Compound	Symmetry	System	Theory	Remark	Result
amorphous 3:1:2 indium-gallium-zinc oxide	-	O atom (bonded to 1 In, 1 Ga and 2 Zn at 1.85 to 2.43 Å), defect-free, quenched sample 3	LAK on r²SCAN geometries	such values missed their lab check; a learned potential made the glass	quadrupole coupling C_Q of ¹⁷O -3.64 MHz
amorphous 10:1:1 indium-gallium-zinc oxide	-	In atom (neighbours O at 2.11, 2.14, 2.25, 2.34, 2.38 and 2.41 Å; nearest metal Ga at 3.17 Å; 5.49 Å from the defect) at an O vacancy (charge +1; the missing O was bonded to 3 In and 1 Zn; nearest metals In at 2.2 Å, In at 2.2 Å, Zn at 2.7 Å, In at 2.8 Å and Zn at 3.7 Å)	r2SCAN meta-GGA	a learned potential made the glass; this form is never the stable one in HSE06	net s spin on the atom (in its PAW sphere) 0.003 electrons; net p spin on the atom (in its PAW sphere) 0.000 electrons; net d spin on the atom (in its PAW sphere) 0.000 electrons
CHNCH* fragmentation step giving HCN* + CH* on an IrAl(110) slab with an Al/Ir mixed termination	-	-	r²SCAN+rVV10//rev-vdW-DF2	not checked against measurements	reaction energy (each species adsorbed separately) 0.26 eV
pair of neutral Ag and In atoms in vacuum	-	lowest electronic state found, relative to the separate atoms	scalar-relativistic LDA	not checked against measurements	interaction energy (1.4 Å apart) 44.89 eV; interaction energy (1.5 Å apart) 28.19 eV; interaction energy (1.6 Å apart) 17.16 eV; interaction energy (1.8 Å apart) 5.331 eV; interaction energy (2 Å apart) 0.339 eV; interaction energy (2.2 Å apart) -1.703 eV
amorphous indium-gallium oxide (1:2 In:Ga)	-	O atom (bonded to 2 In and 2 Ga; 3.32 Å from the defect) at an O vacancy (charge 0; the missing O was bonded to 2 In and 1 Ga; nearest metals Ga at 1.6 Å, In at 1.9 Å, In at 2.4 Å, Ga at 3.0 Å and Ga at 3.4 Å)	LAK on r²SCAN geometries	such values missed their lab check; a learned potential made the glass	quadrupole coupling C_Q of ¹⁷O 2.29 MHz
pair of neutral In and Lu atoms in vacuum	-	lowest electronic state found, relative to the separate atoms	scalar-relativistic r²SCAN	not checked against measurements	interaction energy (0.9 Å apart) 408.7 eV; interaction energy (1 Å apart) 255.8 eV; interaction energy (1.1 Å apart) 165.5 eV; interaction energy (1.2 Å apart) 109.1 eV; interaction energy (1.3 Å apart) 72.79 eV; interaction energy (1.4 Å apart) 49.00 eV
Si(100)-(2×1):Cl with one Cl on each dimer atom	-	etch step (*Si)2(*SiCl)SiCl → the surface without it + SiCl2(g) (SiCl2 leaving, with its neighbour's Cl), 1.18 nm² cell	rev-vdW-DF2//r²SCAN+rVV10	not checked against measurements	reaction energy (to the separated products, at the best site found) 4.85 eV
porous OSG (SiCOH) with CH3/Si = 2/3 (Si27C18O45H54 cell)	-	one Ar atom, at one cell's lowest site, centred 2.83 Å from the nearest atom of the undisturbed glass, closest contact Ar to H 2.98 Å	r²SCAN on r²SCAN+rVV10 geometries	not checked against measurements; the glass is a bond-switching model	solution energy (from the free gas, negative if bound) -0.05 eV
β-Si3N4(10-10) with 4.5 NH2 and 4.5 NH per nm²	-	etch step (*N)3Si(NH2) + HF(g) + NH3(g) → (*N)3SiF + NH3(g) + NH3(g) (HF replacing NH2, with NH3 as the proton's relay), 1.32 nm² cell	transition-state theory on rev-vdW-DF2//r²SCAN+rVV10	r2SCAN+rVV10 missed its lab check on barriers	log10 of the rate constant of crossing the barrier in s⁻¹ (from an intermediate, 25 °C) 0.0; log10 of the rate constant of crossing the barrier in s⁻¹ (from an intermediate, 250 °C) 6.1; log10 of the rate constant of crossing the barrier in s⁻¹ (from an intermediate, 600 °C) 9.4
a-Al2O3 slab with 7.2 surface OH per nm²	-	reaction SiMe3(NMe2) → SiMe3* + NMe2* (SiMe3(NMe2) = (dimethylamino)trimethylsilane), 1.11 nm² cell, gas at 10 Pa	transition-state theory on ωB97M-V//r²SCAN+rVV10	r2SCAN+rVV10 missed its lab check on sticking probabilities; one patch of a glass that a learned potential made; the product can fall back, so it assumes a further step that takes 1 s; the slab has a lower form; with estimated vibrations	log10 of the net rate per site in s⁻¹, ignoring competing reactions (150 °C) -16.0; log10 of the net rate per site in s⁻¹, ignoring competing reactions (250 °C) -16.0; log10 of the net rate per site in s⁻¹, ignoring competing reactions (350 °C) -16.0; log10 of the net rate per site in s⁻¹, ignoring competing reactions (450 °C) -16.0
missing oxygen atom in amorphous In-Ga-Zn oxide with In, Ga and Zn in the atomic ratio 1:3:6	-	154-atom sample no. 7	r²SCAN + transition-state theory	a learned potential made the glass; not checked against measurements	log10 of the defect's diffusivity in cm²/s (charge +2, at 100 °C) -27.5; log10 of the defect's diffusivity in cm²/s (charge +2, at 200 °C) -22.2; log10 of the defect's diffusivity in cm²/s (charge +2, at 300 °C) -18.7; log10 of the defect's diffusivity in cm²/s (charge +2, at 400 °C) -16.2
co-substituted Y_Al–O_N pair at the 180° (11-20) DW in wurtzite-phase AlN	-	the armchair inversion boundary, charge +1, defect at (0.333, 0.667, 0) and (-0.333, 0.333, 0) of the non-polar parent's cell, one defect per 107 Å² of wall, wall moving held flat	HSE06 on r²SCAN+rVV10 geometries	not checked against measurements; uncorrected for its images' field, which can attract the wall	highest overall climb for the wall to pass the defect (easier direction) 2.141 eV; highest overall climb for the wall to pass the defect (harder direction) 2.182 eV
gas-phase reaction Ru(cymene) + Si(NH2)4 → RuH(NHSi(NH2)3)(cymene)	-	second reactant: a molecular model of an amino group; surface modeled: silicon nitride; cymene: p-cymene	ωB97X-D3(BJ) (ωB97X-V for some structures)	another of the model's groups binds in the highest saddle, which may lie too low	activation entropy at 298 K and 1 bar (from separated reactants, triplet path) -170.3 J/(mol K); zero-point contribution to the activation enthalpy (from separated reactants, triplet path) -8.8 kJ/mol
chlorine at the Σ11 (113)[1-10] symmetric tilt boundary of body-centered cubic Mo	-	one solute atom per 0.99 nm²	r2SCAN meta-GGA	this method missed its lab check	segregation energy from a substitutional site in bulk Mo (negative if bound) (most stable site) -2.59 eV
Ni_Se point defect in suspended monolayer 2H-WSe2	-	-	HSE06 hybrid DFT	-	most stable charge with Fermi level in mid gap 0.00 e; highest stable charge 1 e; lowest stable charge -1 e
the gas-phase reaction In(iBu)3 → In(iBu)2 + iBu	-	-	a collision-limit estimate on CCSD(T)//PBE0-D3(BJ)	not checked against measurements	log10 of an upper bound on the high-pressure rate constant in s⁻¹ (200 °C) -7.4; log10 of an upper bound on the high-pressure rate constant in s⁻¹ (300 °C) -2.4; log10 of an upper bound on the high-pressure rate constant in s⁻¹ (400 °C) 1.1
InPtLi2	F-43m	r2SCAN structure	r²SCAN with spin–orbit coupling + Boltzmann transport with a constant mean free path	not checked against measurements	transverse orbital magnetoresistance Δρ/ρ (averaged over three axes, with field times mean free path at 100 T nm) 0.30 %; transverse orbital magnetoresistance Δρ/ρ (averaged over three axes, with field times mean free path at 1000 T nm) 16 %; longitudinal orbital magnetoresistance Δρ/ρ (averaged over three axes, with field times mean free path at 100 T nm) 0.14 %; longitudinal orbital magnetoresistance Δρ/ρ (averaged over three axes, with field times mean free path at 1000 T nm) 6.5 %
gas-phase reaction InH2(iPr) → InH + C3H8	-	-	PBE0-D3(BJ)//ωB97M-V	not checked against measurements; a structure keeps a stray imaginary mode; a lower saddle may have been missed	activation enthalpy at 298 K (one step) 212.4 kJ/mol
the reaction CH2CCH2* + O* → CH2CCH* + OH* on Ru(0001)	-	-	rev-vdW-DF2	not checked against measurements	reaction energy (each species adsorbed separately) 0.23 eV
amorphous Ta2O5 with 4.7 OH per nm²	-	reaction HfCp2Me2 → Hf(C5H5)2Me* + Me* (HfCp2Me2 = bis(cyclopentadienyl)dimethylhafnium), 1.27 nm² cell, gas at 10 Pa	transition-state theory on optB88-vdW//r²SCAN+rVV10	r2SCAN+rVV10 missed its lab check on sticking probabilities; one patch of a glass that a learned potential made; the slab has a lower form; with estimated vibrations	log10 of the rate constant of the reaction from the adsorbed state in s⁻¹ (250 °C) 5.2
*CH2CNHCH2 → *CH2CNHCH + *H over Co(0001)	-	-	harmonic transition-state theory on rev-vdW-DF2	this method missed its lab check on barriers	log10 of the forward rate constant in s⁻¹ (200 °C) 9.9; log10 of the forward rate constant in s⁻¹ (300 °C) 10.5; log10 of the forward rate constant in s⁻¹ (400 °C) 10.9; log10 of the backward rate constant in s⁻¹ (300 °C, per site at unit coverages) 8.7
interstitially incorporated N2 molecule in amorphous InGaZnO4 prepared by melt quenching at 3 K/ps	-	at a site beside a void where it rests at charge 0 as an N2 molecule, with N bonded to no metal, and N bonded to no metal, Fermi level at the conduction band minimum, against N2 gas	DD-PBE0	a learned potential made the glass; not checked against measurements; without dispersion; one site in one model	formation energy (charge 0) 1.38 eV
β-AlLuB4	-	r2SCAN structure, axes c < a < b	r²SCAN with spin–orbit coupling	-	ballistic conductance per area (across the (111) plane) 0.440 ×10¹⁵ S/m²
one Ga atom on free-standing pristine monolayer 1T-ZrS2	-	at the transition state for passing through	r²SCAN+rVV10	the spin state depends on the k-mesh	Hirshfeld moment of Ga 0.00 μB; net spin moment 1 μB
one iridium atom on an unsupported 1T-SnS2 monolayer with two sulfur vacancies, one on each side, at the closest possible distance	-	-	HSE06+rVV10 on r²SCAN+rVV10 geometries	the same calculation in r2SCAN+rVV10 missed its lab check	binding energy (at its deepest site, against the free atom, positive if bound) 7.17 eV; energy relative to the free atom (at the transition state for passing through) -4.63 eV; energy relative to an adatom on the pristine sheet (at its deepest site) -1.80 eV; energy relative to an adatom on the pristine sheet (at the transition state for passing through) 0.74 eV
boundary between matrix and twin for (212) twinning in C11b-phase WSi2	-	-	RPBE	not checked against measurements	grain boundary energy 1.839 J/m²
freestanding (001)-oriented Hf0.5Zr0.5O2 thin film 6 cation layers thick, cut from the ferroelectric orthorhombic Pca2_1 phase	-	polar axis c, Hf and Zr in alternate planes, 1×2 cell, with 2 × (OH⁻ added on the positive face and H⁺ added on the negative face), doped with 1 Si for Hf per 53 Å² cell, dopants in the outermost cation layer at the polarization's negative face	r²SCAN+rVV10	this method missed its lab check; includes a lasting rearrangement of the host; the doped film is only metastable with the dopants in the middle	segregation energy from the film's middle (negative if favorable) -1.971 eV per Si
Ir (iridium)	Fm-3m	freestanding 0.22-nm-thick (111)-oriented thin film, 1 atomic layer	RPBE on rescaled r²SCAN geometries	the relaxation wasn't fully converged	density of states at the Fermi level 2.26 states/(eV atom)
amorphous 3:1:1 indium-gallium-zinc oxide	-	O atom (bonded to 1 In and 2 Ga at 1.85 to 2.12 Å), defect-free, quenched sample 3	r²SCAN with semicore states	such values missed their lab check; a learned potential made the glass	quadrupole coupling C_Q of ¹⁷O 5.07 MHz
clean CoSi2(111) with the surface stacking sequence Si/Co/Si	-	N atom (bonded to O, and to 2 Si and Co of the surface) of intact adsorbed NO, coverage 0.91 per nm²	RPBE ΔSCF on r²SCAN+rVV10 geometries	its lab check passed, but had no case like this	core-level N 1s binding energy (from the Fermi level, calibrated to one measured line) 398.95 eV
amorphous 2:3:1 indium-gallium-zinc oxide	-	In atom (neighbours O at 2.08, 2.08, 2.20, 2.23, 2.29 and 2.50 Å; nearest metal Ga at 3.03 Å; 3.99 Å from the defect) at interstitial H (charge 0; as H on metal; nearest metals Zn at 1.8 Å, Ga at 2.2 Å, In at 2.5 Å, Ga at 3.2 Å and Ga at 3.4 Å)	LAK on r²SCAN geometries	a learned potential made the glass; the structure isn't a minimum in HSE06; the isotropic part lacks core polarization; this form is never the stable one in HSE06	isotropic ¹¹⁵In hyperfine coupling -45.6 MHz; principal ¹¹⁵In hyperfine value (smallest in size) -36.1 MHz; principal ¹¹⁵In hyperfine value (middle in size) -49.8 MHz; principal ¹¹⁵In hyperfine value (largest in size) -50.7 MHz
reaction 5/2 Mo(s) + CO(g) → Mo2C(s) + 1/2 MoO2(s)	-	-	r²SCAN+rVV10//rev-vdW-DF2	not checked against measurements	electronic reaction energy -3.11 eV; reaction free energy with each gas at 1 bar (200 °C) -2.20 eV; reaction free energy with each gas at 1 bar (300 °C) -2.02 eV; reaction free energy with each gas at 1 bar (400 °C) -1.84 eV